DFT results

compound  system  theory  remark  result
(101)-oriented alpha-cristobalite SiO₂ with 4.9 Q3 Si-OH surface sites per nm²  band of the bend of CH bonded to two C and Hf (the 2nd highest in wavenumber of 6 such; one mode per cell) at the reacting site after the step O-Hf(C5H5)(NMe2)2* → O-HfH(C5H5)(NMe2)* + MeN=CH2 (earlier: HfCp(NMe2)3 binds at O-H and loses NMe2 as HNMe2), A_cell = 1.6 nm²  rev-vdW-DF2  such values missed their lab check in r2SCAN+rVV10; the product may have lower forms  harmonic vibrational frequency 1237 cm⁻¹
Si(001)-(2×1) surface terminated with chlorine except at the reaction site  band of the Si-H stretch of SiH bonded to three Si (one mode per cell) at the reacting site after the step H2Se(g) → SeH* + H* (at the two atoms of one dimer (bare Si and bare Si)), A_cell = 2.4 nm²  r2SCAN+rVV10  the product may have lower forms  harmonic vibrational frequency 2187 cm⁻¹; anharmonic frequency (Morse estimate) 2108 cm⁻¹; vibrational wavenumber in the harmonic approximation with hydrogen exchanged for deuterium 1573 cm⁻¹